Relaxed structures from a DFT study of SiCl adsorbed on Si-terminated Mo3Si(110) precovered with 14.8 Si per nm²

They can include metastable forms and reference structures, such as a clean host or a free molecule. Learned potentials proposed many of the starting structures, and made any amorphous part.

A slab (ClMo48Si45), relaxed in rev-vdW-DF2 with the first 32 atoms held:
94
Lattice="11.9807 0 0 -3.9936 11.2955 0 0 0 25" pbc="T T F"
Si 5.99 0 6
Si 9.984 1.412 6
Si 1.997 2.824 6
Si 5.99 4.236 6
Si -1.997 5.648 6
Si 1.997 7.06 6
Si 5.99 8.472 6
Si -1.997 9.884 6
Mo 0.499 0.706 6.865
Mo 3.494 0.706 6.865
Mo -0.499 3.53 6.865
Mo 8.486 3.53 6.865
Mo 4.493 6.354 6.865
Mo 7.488 6.354 6.865
Mo 0.499 9.178 6.865
Mo 3.494 9.178 6.865
Mo 7.987 0.706 7.729
Mo 5.99 2.118 7.729
Mo 3.994 3.53 7.729
Mo 1.997 4.942 7.729
Mo 0 6.354 7.729
Mo -1.997 7.766 7.729
Mo 7.987 9.178 7.729
Mo 5.99 10.589 7.729
Mo 1.498 2.118 8.594
Mo 10.483 2.118 8.594
Mo 6.489 4.942 8.594
Mo 9.485 4.942 8.594
Mo 2.496 7.766 8.594
Mo 5.491 7.766 8.594
Mo -1.498 10.589 8.594
Mo 1.498 10.589 8.594
Si 11.976 0.006 9.442
Si 3.999 1.397 9.439
Si -0.022 4.225 9.446
Si 4.01 5.655 9.447
Si 0 8.491 9.441
Si 7.994 2.831 9.462
Si 7.997 7.065 9.467
Si 3.989 9.876 9.454
Mo 9.427 0.66 10.3
Mo 6.524 0.773 10.319
Mo 5.477 3.475 10.302
Mo 2.53 3.579 10.298
Mo 1.472 6.305 10.299
Mo -1.478 6.398 10.306
Mo 6.542 9.214 10.295
Mo -2.521 9.128 10.354
Mo 1.982 0.724 11.087
Mo 1.987 9.185 11.126
Mo -0.01 2.123 11.162
Mo 9.935 3.513 11.195
Mo 7.968 4.955 11.167
Mo 6.006 6.395 11.157
Mo 3.963 7.769 11.163
Mo -0.02 10.602 11.217
Mo 4.374 1.988 12.127
Mo 0.379 4.808 12.097
Mo 3.634 5.044 12.12
Mo -0.385 7.865 12.113
Mo 7.587 10.69 12.133
Mo 4.394 10.487 12.163
Mo 7.524 2.203 12.302
Mo 8.458 7.692 12.332
Si 6.064 0.073 12.706
Si 9.976 1.25 12.667
Si 2.055 2.998 12.729
Si 5.938 4.148 12.718
Si -1.943 5.753 12.739
Si 5.993 8.606 12.667
Si 1.924 6.82 12.764
Si -2.061 9.872 12.772
Si 0.795 1.104 13.604
Si 3.222 8.687 13.574
Si 0.951 9.316 13.615
Si 3.059 0.502 13.701
Si -0.903 3.24 13.661
Si 5.081 6.502 13.664
Si 8.756 3.887 13.797
Si 7.414 5.893 13.796
Si 3.891 3.564 14.326
Si -0.114 6.207 14.284
Si 5.713 2.031 14.382
Si -1.588 8.152 14.402
Si 7.453 9.294 14.43
Si 8.592 0.494 14.464
Si 1.012 4.101 14.775
Si 3.082 5.844 14.758
Si 11.062 0.282 14.944
Si 4.952 9.475 14.935
Si 0.914 11.199 15.092
Si 7.765 2.465 15.414
Si 8.405 7.396 15.384
Cl 1.214 10.508 17.045

A slab (ClMo48Si45), relaxed in rev-vdW-DF2 with the first 32 atoms held:
94
Lattice="11.9807 0 0 -3.9936 11.2955 0 0 0 25" pbc="T T F"
Si 5.99 0 6
Si 9.984 1.412 6
Si 1.997 2.824 6
Si 5.99 4.236 6
Si -1.997 5.648 6
Si 1.997 7.06 6
Si 5.99 8.472 6
Si -1.997 9.884 6
Mo 0.499 0.706 6.865
Mo 3.494 0.706 6.865
Mo -0.499 3.53 6.865
Mo 8.486 3.53 6.865
Mo 4.493 6.354 6.865
Mo 7.488 6.354 6.865
Mo 0.499 9.178 6.865
Mo 3.494 9.178 6.865
Mo 7.987 0.706 7.729
Mo 5.99 2.118 7.729
Mo 3.994 3.53 7.729
Mo 1.997 4.942 7.729
Mo 0 6.354 7.729
Mo -1.997 7.766 7.729
Mo 7.987 9.178 7.729
Mo 5.99 10.589 7.729
Mo 1.498 2.118 8.594
Mo 10.483 2.118 8.594
Mo 6.489 4.942 8.594
Mo 9.485 4.942 8.594
Mo 2.496 7.766 8.594
Mo 5.491 7.766 8.594
Mo -1.498 10.589 8.594
Mo 1.498 10.589 8.594
Si 0.004 0.017 9.449
Si 4.005 1.403 9.43
Si -0.019 4.221 9.442
Si 4.004 5.647 9.447
Si 0.005 8.489 9.438
Si 3.991 9.883 9.444
Si 7.982 2.815 9.467
Si 7.979 7.055 9.478
Mo 9.442 0.661 10.302
Mo 5.472 3.48 10.318
Mo 2.51 3.591 10.325
Mo 1.449 6.287 10.271
Mo -1.491 6.405 10.296
Mo -2.526 9.126 10.326
Mo 6.542 9.229 10.287
Mo 6.522 0.753 10.354
Mo 2.009 0.738 11.096
Mo 4.003 7.758 11.142
Mo 1.999 9.165 11.125
Mo 0.027 2.14 11.17
Mo 9.962 3.508 11.171
Mo 7.989 4.919 11.17
Mo 6.014 6.358 11.193
Mo -0.006 10.597 11.229
Mo 4.359 2.016 12.11
Mo 0.347 4.829 12.143
Mo 3.595 5.079 12.135
Mo -0.379 7.872 12.081
Mo 4.389 10.49 12.134
Mo 7.587 10.731 12.145
Mo 7.528 2.182 12.337
Mo 8.459 7.693 12.299
Si 1.91 6.892 12.626
Si 9.981 1.301 12.67
Si -1.966 5.746 12.727
Si 6.031 8.639 12.65
Si -2.093 9.856 12.716
Si 2.04 3.013 12.81
Si 5.944 4.13 12.753
Si 2.064 11.28 12.766
Si 3.35 8.681 13.544
Si 1.032 0.984 13.62
Si -1.095 3.359 13.731
Si 4.95 6.653 13.666
Si 3.315 0.341 13.768
Si 8.564 3.975 13.819
Si 7.28 6.01 13.804
Si 0.519 9.553 13.781
Si 4.134 3.598 14.277
Si -1.722 8.057 14.319
Si 8.453 0.594 14.416
Si -0.038 6.355 14.359
Si 5.49 1.598 14.461
Si 7.351 9.469 14.461
Si 11.03 0.559 14.811
Si 0.916 4.135 14.752
Si 3.081 5.655 14.765
Si 4.938 9.644 14.966
Si 1.732 7.835 15.127
Si 7.491 2.478 15.367
Si 8.267 7.529 15.398
Cl 2.067 8.331 17.137

A slab (ClMo48Si45), relaxed in rev-vdW-DF2 with the first 32 atoms held:
94
Lattice="11.9807 0 0 -3.9936 11.2955 0 0 0 25" pbc="T T F"
Si 5.99 0 6
Si 9.984 1.412 6
Si 1.997 2.824 6
Si 5.99 4.236 6
Si -1.997 5.648 6
Si 1.997 7.06 6
Si 5.99 8.472 6
Si -1.997 9.884 6
Mo 0.499 0.706 6.865
Mo 3.494 0.706 6.865
Mo -0.499 3.53 6.865
Mo 8.486 3.53 6.865
Mo 4.493 6.354 6.865
Mo 7.488 6.354 6.865
Mo 0.499 9.178 6.865
Mo 3.494 9.178 6.865
Mo 7.987 0.706 7.729
Mo 5.99 2.118 7.729
Mo 3.994 3.53 7.729
Mo 1.997 4.942 7.729
Mo 0 6.354 7.729
Mo -1.997 7.766 7.729
Mo 7.987 9.178 7.729
Mo 5.99 10.589 7.729
Mo 1.498 2.118 8.594
Mo 10.483 2.118 8.594
Mo 6.489 4.942 8.594
Mo 9.485 4.942 8.594
Mo 2.496 7.766 8.594
Mo 5.491 7.766 8.594
Mo -1.498 10.589 8.594
Mo 1.498 10.589 8.594
Si 0.015 0.007 9.444
Si 3.986 1.398 9.43
Si -0.015 4.238 9.438
Si 4 5.651 9.448
Si 0.001 8.482 9.442
Si 3.999 9.874 9.446
Si 7.989 2.839 9.473
Si 7.982 7.051 9.454
Mo 9.443 0.663 10.298
Mo 6.524 0.764 10.314
Mo 5.472 3.5 10.302
Mo 2.509 3.565 10.331
Mo 1.477 6.308 10.314
Mo -1.481 6.404 10.306
Mo -2.533 9.098 10.306
Mo 6.552 9.227 10.296
Mo -0.009 2.126 11.131
Mo 1.994 9.172 11.12
Mo 1.982 0.724 11.16
Mo 9.957 3.516 11.187
Mo 7.988 4.968 11.193
Mo 6.018 6.383 11.159
Mo 3.978 7.767 11.171
Mo 0.012 10.594 11.188
Mo 4.371 2.021 12.067
Mo 0.404 4.789 12.097
Mo 3.616 5.071 12.109
Mo -0.372 7.843 12.146
Mo 4.406 10.506 12.138
Mo 7.599 10.652 12.122
Mo 7.488 2.224 12.246
Mo 8.434 7.719 12.337
Si 5.965 8.62 12.647
Si -2.049 9.824 12.625
Si 6.092 0.059 12.723
Si 9.99 1.263 12.688
Si -1.945 5.751 12.726
Si 2.078 2.973 12.826
Si 5.901 4.117 12.761
Si 1.921 6.863 12.79
Si 0.596 1.22 13.519
Si 3.434 0.297 13.581
Si 4.967 6.604 13.642
Si 3.167 8.791 13.621
Si 0.853 9.453 13.645
Si -0.958 3.253 13.668
Si 8.69 3.924 13.728
Si 7.281 5.91 13.761
Si 5.625 1.813 14.349
Si 3.974 3.601 14.309
Si -0.141 6.234 14.29
Si 8.522 0.65 14.366
Si -1.67 8.141 14.395
Si 7.281 9.256 14.5
Si 0.94 4.151 14.81
Si 3.03 5.815 14.757
Si 4.881 9.681 14.943
Si 8.311 7.325 15.33
Si -1.772 10.427 15.25
Si 11.955 0.028 15.425
Si 7.608 2.542 15.361
Cl -0.726 10.55 17.076

A slab (ClMo48Si45), relaxed in rev-vdW-DF2 with the first 32 atoms held:
94
Lattice="11.9807 0 0 -3.9936 11.2955 0 0 0 25" pbc="T T F"
Si 5.99 0 6
Si 9.984 1.412 6
Si 1.997 2.824 6
Si 5.99 4.236 6
Si -1.997 5.648 6
Si 1.997 7.06 6
Si 5.99 8.472 6
Si -1.997 9.884 6
Mo 0.499 0.706 6.865
Mo 3.494 0.706 6.865
Mo -0.499 3.53 6.865
Mo 8.486 3.53 6.865
Mo 4.493 6.354 6.865
Mo 7.488 6.354 6.865
Mo 0.499 9.178 6.865
Mo 3.494 9.178 6.865
Mo 7.987 0.706 7.729
Mo 5.99 2.118 7.729
Mo 3.994 3.53 7.729
Mo 1.997 4.942 7.729
Mo 0 6.354 7.729
Mo -1.997 7.766 7.729
Mo 7.987 9.178 7.729
Mo 5.99 10.589 7.729
Mo 1.498 2.118 8.594
Mo 10.483 2.118 8.594
Mo 6.489 4.942 8.594
Mo 9.485 4.942 8.594
Mo 2.496 7.766 8.594
Mo 5.491 7.766 8.594
Mo -1.498 10.589 8.594
Mo 1.498 10.589 8.594
Si 0.005 0.005 9.441
Si 3.99 1.391 9.441
Si -0.003 4.244 9.443
Si 4.017 5.662 9.431
Si -0.007 8.486 9.434
Si 4.002 9.891 9.439
Si 7.986 2.822 9.46
Si 7.969 7.052 9.477
Mo 9.431 0.672 10.316
Mo 6.525 0.77 10.332
Mo 5.476 3.475 10.307
Mo 2.53 3.613 10.282
Mo 1.473 6.284 10.342
Mo -1.484 6.404 10.305
Mo -2.544 9.113 10.331
Mo 6.554 9.241 10.288
Mo 1.988 0.733 11.134
Mo 0.007 2.125 11.106
Mo 9.973 3.514 11.14
Mo 3.987 7.764 11.121
Mo 2.005 9.156 11.074
Mo 7.985 4.921 11.166
Mo 6.006 6.357 11.223
Mo -0.006 10.585 11.274
Mo 4.371 2.007 12.101
Mo 3.619 5.123 12.131
Mo -0.368 7.842 12.081
Mo 0.366 4.787 12.207
Mo 4.386 10.454 12.157
Mo 7.594 10.755 12.156
Mo 7.546 2.159 12.355
Mo 8.451 7.679 12.382
Si 2.126 2.983 12.642
Si 6.03 8.63 12.616
Si 6.074 0.013 12.706
Si 9.996 1.326 12.682
Si 5.959 4.122 12.724
Si -2.011 5.709 12.7
Si -2.089 9.824 12.705
Si 1.94 6.919 12.777
Si 2.877 8.938 13.62
Si 10.59 3.453 13.694
Si 3.277 0.323 13.78
Si 0.999 0.986 13.76
Si 5.074 6.716 13.825
Si 0.554 9.559 13.779
Si 7.331 6.004 13.912
Si 8.278 3.878 14.053
Si 4.167 3.507 14.234
Si -0.175 6.301 14.227
Si 8.614 0.396 14.435
Si -1.563 8.195 14.432
Si 7.451 9.337 14.443
Si 5.399 1.442 14.491
Si 0.771 3.375 14.532
Si 3.264 5.598 14.662
Si 4.937 9.214 14.763
Si 11.048 0.288 14.924
Si 7.437 2.147 15.432
Si 8.429 7.492 15.444
Si 1.226 5.324 15.771
Cl 1.232 5.5 17.833
